Calculated properties

Within r2SCAN+rVV10, Ba4 Bi2 N1 in I4/mmm is found to have a L* of 64, an a* coordinate in CIELAB color space of -4, a b* coordinate in CIELAB colour space of 0.00 and a C*ab of 4.
TiVW in Imma was studied in r²SCAN, where its L* equals 82, its a* coordinate in CIELAB color space equals 0.00, its b* coordinate in CIELAB colour space equals 5 and its C*ab equals 5.
Au1 Ga2 Mg1 Sr1 in Imm2 was studied in r²SCAN, where its L* equals 82, its a* coordinate in CIELAB color space equals -7, its b* coordinate in CIELAB colour space equals 0.00 and its C*ab equals 7.
Pr3TiSb5 in P63/mcm was studied in r2SCAN+rVV10, where its L* equals 76, its a* coordinate in CIELAB color space equals 5, its b* coordinate in CIELAB colour space equals 1 and its C*ab equals 5.
Ni6AlGe in P4/mmm was studied in r²SCAN, where its L* equals 86, its a* coordinate in CIELAB color space equals -2, its b* coordinate in CIELAB colour space equals 5 and its C*ab equals 6.
Within r²SCAN, C3 O1 Sc8 in R-3m is found to have a L* of 64, an a* coordinate in CIELAB color space of 9, a b* coordinate in CIELAB colour space of 6 and a C*ab of 11.
As1 Ni5 in Cmmm was studied in r²SCAN, where its L* equals 85, its a* coordinate in CIELAB color space equals -1, its b* coordinate in CIELAB colour space equals 3 and its C*ab equals 4.
Within r²SCAN, CoRhSi in P4/nmm is found to have a L* of 74, an a* coordinate in CIELAB color space of 2, a b* coordinate in CIELAB colour space of -2 and a C*ab of 3.
Mo2 Nb1 W1 in P4/mmm was studied in r²SCAN, where its L* equals 79, its a* coordinate in CIELAB color space equals 3, its b* coordinate in CIELAB colour space equals -2 and its C*ab equals 4.
Mg4Ir7Si6 in Im-3m was studied in r²SCAN, where its L* equals 70, its a* coordinate in CIELAB color space equals 2, its b* coordinate in CIELAB colour space equals 1 and its C*ab equals 2.
Within r²SCAN, CaAg2Al5 in Immm is found to have a L* of 84, an a* coordinate in CIELAB color space of -2, a b* coordinate in CIELAB colour space of -4 and a C*ab of 4.
Ba3 Bi4 in Cmcm was studied in r2SCAN+rVV10, where its L* equals 74, its a* coordinate in CIELAB color space equals 3, its b* coordinate in CIELAB colour space equals -1 and its C*ab equals 3.
Re2 Y1 in P6_3/mmc was studied in r²SCAN, where its L* equals 82, its a* coordinate in CIELAB color space equals 1, its b* coordinate in CIELAB colour space equals 5 and its C*ab equals 5.
Within r2SCAN+rVV10, Sc4 Se1 Te4 in C2/m is found to have a L* of 64, an a* coordinate in CIELAB color space of -4, a b* coordinate in CIELAB colour space of 4 and a C*ab of 5.
Within r²SCAN, Co2 Ir3 in R-3m is found to have a L* of 89, an a* coordinate in CIELAB color space of 0.00, a b* coordinate in CIELAB colour space of 5 and a C*ab of 5.
Within r²SCAN, Mg11 Rh1 Sr1 in C2/m is found to have a L* of 88, an a* coordinate in CIELAB color space of 1, a b* coordinate in CIELAB colour space of -1 and a C*ab of 1.